Calculated properties

crystal  system  functional  remark  Zn 2p chemical shift in binding energy, referenced to the average of all Zn sites in the defect-free film [eV]
amorphous ternary oxide containing indium and zinc in a mole ratio of 1 to 1  Zn atom (neighbours O at 1.93, 1.96 and 2.11 Å; H at 1.70 Å; nearest metal Zn at 2.62 Å; 1.7 Å from the defect) at interstitial H (charge -1; as H on metal; nearest metals Zn at 1.7 Å, Zn at 1.7 Å, Zn at 2.1 Å, In at 3.4 Å and Zn at 3.5 Å)  HSE06 ΔSCF on r²SCAN geometries  not checked against measurements; a learned potential made the glass; usually not the lowest form at this charge; includes a lasting rearrangement of the glass; without the cell's charged background, about 0.2 eV higher per unit of positive charge  0.43
amorphous ternary oxide containing gallium and zinc in a mole ratio of 1 to 2  Zn atom (neighbours O at 1.89, 1.97, 2.01 and 2.02 Å; nearest metal Zn at 2.80 Å; 3.1 Å from the defect) at interstitial H (charge +1; as a hydroxyl; nearest metals Ga at 2.4 Å, Zn at 2.4 Å, Zn at 2.5 Å, Zn at 2.9 Å and Zn at 3.0 Å)  r²SCAN ΔSCF  not checked against measurements; a learned potential made the glass; includes a lasting rearrangement of the glass; without the cell's charged background, about 0.2 eV higher per unit of positive charge  0.01